Simulation summary

compound & space group & case & method & remark & result \\
\hline
amorphous multicomponent oxide with In, Ga and Zn cations in a mole ratio of 5:1:6 & - & Zn atom (bonded to 4 O at 1.94 to 2.07 Å), defect-free, quenched sample 2 & r2SCAN meta-GGA & such values missed their lab check; a learned potential made the glass & ⁶⁷Zn NMR quadrupolar coupling parameter C_Q 33.9 MHz; quadrupolar asymmetry 0.35 \\
amorphous multicomponent oxide with In, Ga and Zn cations in a mole ratio of 2:2:1 & - & Ga atom (bonded to 4 O at 1.82 to 1.91 Å) (the lower in coupling of 2 such), defect-free, quenched sample 6 & HSE06 on r2SCAN geometries & such values missed their lab check; a learned potential made the glass & ⁷¹Ga quadrupolar coupling constant C_Q 19.3 MHz \\
bare Ru(0001) versus amorphous Si3N4 with 4.3 NH2 and 4.3 NH per nm² & - & initial uptake of tetrakis(dimethylamido)titanium after the inhibitor acetylacetone (enol) (100 Pa; a full layer wherever it stays), precursor at 10 Pa & transition-state theory on rev-vdW-DF2//r2SCAN+rVV10 (no better than guessing on published processes) & this method missed its lab check on sticking probabilities; first steps on ideal surfaces, not a film's selectivity; one patch of a glass that a learned potential made; the slab has a lower form; this approach missed its lab check on selectivity & log10 of the relative uptake rate on Ru(0001) versus Si3N4 at 150 °C -3.2; log10 of the relative uptake rate on Ru(0001) versus Si3N4 at 250 °C -3.1; log10 of the relative uptake rate on Ru(0001) versus Si3N4 at 350 °C -3.1 \\
electron-induced heterolytic cleavage SnF2(OH)2 → SnF(OH)2⁺ + F⁻ in the gas phase & - & - & CCSD(T)//ωB97X-D3(BJ) & not checked against measurements & thermochemical onset at 0 K 10.15 eV \\
reaction Ir(acac)(CO)2* → Ir(CO)2* + acac* on Ir(111) precovered with 1.2 acac per nm² & - & 1.61 nm² cell, acac: acetylacetonate & r2SCAN+rVV10//rev-vdW-DF2 & the same calculation in rev-vdW-DF2 missed its lab check on clean surfaces' barriers; the saddle has no imaginary mode on a rigid slab; DFT didn't follow the whole path & intrinsic activation energy of the surface step, from the adsorbed reactant 0.98 eV; saddle-point energy with respect to the gaseous reactant -2.34 eV; change in transition-state energy from the clean surface, with both energies relative to the gas 0.05 eV \\
HfO2/SiO2/(001) Si heterostructure & - & Si atom (bonded to 4 Si at 2.36 to 2.38 Å; 5.4 Å from the defect's centre; 1.7 Å into the Si from the Si/SiO2 interface at the channel's upper face) at interstitial H (charge -1; 0.9 Å into the amorphous SiO2 from the Si/SiO2 interface at the channel's upper face) in a stack & HSE06 ΔSCF & atoms' shifts narrowly missed their lab check; one small model of the interface; the frozen core made Si's shifts 12% too large in test molecules & BE(Si 2p) − mean BE(Si 2p inside defect-free Si) -0.40 eV \\
reaction Al(CH3CH(CH2)CH3)(dmap)* → Al(CH3CH(CH2)CH3)* + dmap* on Al/Ni-terminated NiAl(110) & - & dmap: 1-dimethylamino-2-propoxide & RPBE//rev-vdW-DF2 & the saddle has no imaginary mode on a rigid slab; a much lower path may exist; DFT didn't follow the whole path & intrinsic activation energy of the surface step, from the adsorbed reactant 1.47 eV \\
HfO2 (Pca2₁) doped with Ti at 6.25% of the cation sublattice & - & stress-free, one quasi-random Hf30Ti2O64 cell, uniform polarization reversal with the polar and spacer layers swapping roles & DFT-LDA & not checked against measurements & energy barrier to polarisation reversal, ΔE_b 113.5 meV per formula unit; ΔE(reversed − initial), same dopant site occupancy 0.0 meV per formula unit; spontaneous polarisation along c, taken as half the switched charge 57.5 μC/cm2 \\
rocksalt-structured AlN with substitutional Cr at a cation fraction of 33.3% & - & stress-free, one quasi-random Al32Cr16N48 cell & HSE06 on r2SCAN+rVV10 geometries & the same calculation in r2SCAN+rVV10 missed its lab check; a structure has almost no gap, so the k-mesh may be too coarse; an electronic state is unsure; sensitive to the k-mesh or electronic state & energy difference from the wurtzite phase, E − E_wurtzite -203.1 meV per formula unit \\
single Au atom on unsupported 1H-phase WS2 monolayer with one W atom removed & - & - & rev-vdW-DF2 on r2SCAN+rVV10 geometries & the same calculation in r2SCAN+rVV10 missed its lab check & binding energy at the most stable site, relative to the free atom (positive = bound) 3.21 eV; ΔE_min (ref. adatom on pristine sheet) -2.39 eV \\
HfCp2Cl2 adsorbed on bare monoclinic WO3(001) & - & coverage 0.92 per nm², intact & rev-vdW-DF2//r2SCAN+rVV10 & not checked against measurements; at best metastable, as a reacted form is lower in r2SCAN+rVV10 & binding energy to the surface (negative if bound) -0.91 eV \\
InGaZnO4 (R3m) with Zr on 25% of the Zn sites (3.1×10²¹ cm⁻³) & - & crystal with Ga and Zn in separate layers, periodic array of neutral dopants, at the undoped r2SCAN lattice, no spin-orbit coupling & LAK on r2SCAN geometries & the same calculation in HSE06 missed its lab check & Moss–Burstein shift from rigid-band filling of the pure host to the same electron concentration 2.670 eV; electron optical mass (pristine host, rigid-band model, same carrier concentration) 0.780 m_0; unscreened plasma frequency ħω_p (rigid-band model of the undoped host, same electron density) 3.29 eV \\
adsorbate-free Ru(0001) & - & C atom (in C6H18HfN3; bonded to 3 H and N; C-N 1.45 Å; one of 5 alike) of the adsorbed product of the step Hf(NMe2)4 → Hf(NMe2)3* + NMe2*, coverage 0.99 per nm² & r2SCAN ΔSCF on r2SCAN+rVV10 geometries & not checked against measurements; the product may have lower forms & C 1s core-level shift in the initial-state approximation, referenced to C bonded to 3 H and N in gaseous tetrakis(dimethylamido)hafnium and vacuum-aligned by adding the adsorbate-free surface's work function 1.95 eV \\
low-density amorphous InGaZnO4 (5.24 g/cm³) & - & O atom (bonded to 1 In and 2 Ga; 3.22 Å from the defect) at an O vacancy (charge 0; the missing O was bonded to 1 Ga and 3 Zn; nearest metals Ga at 1.6 Å, Zn at 1.7 Å, Zn at 2.5 Å, Zn at 2.6 Å and Zn at 3.7 Å) & r2SCAN meta-GGA & such values missed their lab check; a learned potential made the glass & ¹⁷O quadrupolar coupling constant C_Q 5.24 MHz; quadrupolar asymmetry 0.40 \\
Rh & Fm-3m & [010]-oriented step edge on the (100) face, unreconstructed, one layer high & LDA on rescaled PBEsol geometries & the same calculation in r2SCAN+rVV10 missed its lab check & step line energy normalised by that of a step running along [011] 1.45; formation energy per unit step length extrapolated to the non-interacting step limit from terrace widths between 5.7 and 13.2 Å 132.5 meV/Å \\
slab model of the orthorhombic Pca21 HfO2 (110) surface (free-standing, 16 cation layers) & - & polar axis c, bare & one-shot HSE06 on r2SCAN+rVV10 orbitals and geometries & this method missed its lab check; the k-mesh can miss a band edge & ionization energy from the bulk VBM averaged over both surfaces 6.99 eV \\
amorphous indium gallium oxide with an atomic In:Ga ratio of 1:5 & - & Ga atom (bonded to 5 O; 3.10 Å from the defect) at interstitial H (charge -1; as H on metal; nearest metals Ga at 1.7 Å, In at 2.3 Å, Ga at 2.5 Å, In at 2.8 Å and In at 3.1 Å) & HSE06 on r2SCAN geometries & such values missed their lab check; a learned potential made the glass; usually not the lowest form at this charge & ⁷¹Ga quadrupolar coupling constant C_Q 11.2 MHz \\
gas-phase formation of MoHCl3 and BH2Cl from MoCl4 and BH3 via ligand exchange & - & - & ωB97X-D3(BJ) & - & bond length r(Mo–Cl) (reactant 1, reacting bond) 2.22 angstrom; MBO(Mo–Cl) for the reacting bond in the first reactant 1.12; Hirshfeld stockholder charge of the first reactant's molybdenum atom 0.61 e; bond distance d(B–H) (reactant 2, reacting bond) 1.20 angstrom; MBO(B–H) for the reacting bond in the second reactant 0.98; net atomic charge of B in the second reactant from Hirshfeld analysis 0.18 e \\
antisite titanium on the silicon sublattice of Ti5Si3 at 2.6 Å depth from the Si/Ti-terminated (0001) surface & - & - & r2SCAN+rVV10 on rescaled rev-vdW-DF2 geometries & the same calculation in rev-vdW-DF2 missed its lab check on pure metals; the slab may have a lower magnetic state & E_sub (Ti replacing Si, solid Ti and Si as references) 2.91 eV; seg. energy (ref. like site at depth 5.1 Å, negative favors this site) -0.33 eV \\
step MoCl4* + B* → MoCl3* + BCl* on Mo(110) with a preadsorbed B coverage of 23.2 nm⁻² & - & 1.12 nm² cell & RPBE//rev-vdW-DF2 & an adsorbed state may be short-lived; the barrier may be too high, as the path starts above the reactants' lowest state & activation barrier with respect to the separately adsorbed reactants 0.99 eV \\
bare Cu(111) & - & ordered monolayer of the phosphonic acid C8H19O3P (R-PO(OH)2 → RPO3H* + ½ H2, R = octyl), 3.64 molecules per nm², 1 per cell & r2SCAN+rVV10 on rev-vdW-DF2 geometries & not checked against measurements & monolayer formation energy per molecule from the uncoated substrate and the vapor (negative values favorable) -2.23 eV; WF of the uncoated surface 4.95 eV \\
carbon dangling bond back-bonded to three silicon atoms near the interface of SiO2 with the (11-20) face of 4H-SiC & - & 0.8 Å into the 4H-SiC from interface 2, total charge 0, reaction: C• + H2 → C-H + H & HISS + transition-state theory with a kT/h prefactor & one path at one site in one model; the same calculation in HSE06 missed its lab check & base-10 logarithm of the zero-point-corrected forward rate in s⁻¹ at 125 °C 1.3; base-10 logarithm of the zero-point-corrected forward rate in s⁻¹ at 400 °C 6.3; log10 k_r (s⁻¹, ZPE-corrected, T = 125 °C) 3.4; log10 k_r (s⁻¹, ZPE-corrected, T = 400 °C) 7.5 \\
Sn in place of one Si atom 2.5 Å below the Si-terminated tetragonal MoSi2(112) surface & - & - & rev-vdW-DF2 & this method missed its lab check on pure metals & E_f(Sn_Si) with μ_Sn from solid α-Sn and μ_Si from solid Si 2.11 eV; seg. energy (ref. like site at depth 4.4 Å, negative favors this site) 0.32 eV \\
bare Si(100), with buckled dimers (p(2×2)) & - & O atom (bonded to H and C) of intact adsorbed hexafluoroacetylacetone (enol), coverage 0.85 per nm² & HSE06 ΔSCF on r2SCAN+rVV10 geometries & its lab check passed, but had no case like this & oxygen 1s ionisation energy referred to the adsorbate-free surface's vacuum level after calibration against a single measured line 537.92 eV \\